First-principles data

ZnIn2SnP4 (I-42m) by LDA => formation energy -0.20 eV per atom
Mo3Ta (Fm-3m) by PBEsol+SOC => formation energy -0.12 eV per atom
Au2MgSr (P4/mmm) by AM05 => formation energy -0.61 eV per atom
PtCu5 (P-62m) by HSE (remark: doubtful: it includes the strain energy of another functional's geometry) => formation energy -0.10 eV per atom
KLiMg3O4 (Cm) by RPA@r²SCAN => formation energy -2.54 eV per atom
CdHg3SeTe3 (Pmm2) by SOGGA => formation energy -0.18 eV per atom
CdHg6Te7 (R3m) by LDA => formation energy -0.13 eV per atom
Nb2W4C3Si3 (P3m1) by r²SCAN+SOC => formation energy -0.12 eV per atom
Cd2ZnMgTe4 (Cm) by PBEsol+D3(BJ) (remark: doubtful: it includes the strain energy of another functional's geometry) => formation energy -0.38 eV per atom
GaZn2Nb (P4/mmm) by rMS-RPBEl => formation energy -0.30 eV per atom
Au2HgGeS2Te2 (C2) by MACE-MPA-0 (machine-learned potential) (remark: doubtful: it relaxed to a cell whose proportions differ from the given one's by over 8%) => formation energy -0.12 eV per atom
RuZr2HfN4 (P-6m2) by GGA-PBEsol => formation energy -1.09 eV per atom
HfCa5BaO8 (Immm) by GGA-PBEsol => formation energy -3.05 eV per atom
Li3CrMo2O6 (C2/m) by LAK (remark: not the ground state; doubtful: it includes the strain energy of another functional's geometry) => formation energy -2.16 eV per atom
PtZrSi (Pnma) by r²SCAN => formation energy -1.24 eV per atom
Au4K4SeS3 (Pm) by PET-MAD-S 1.6 (machine-learned potential) => formation energy -0.88 eV per atom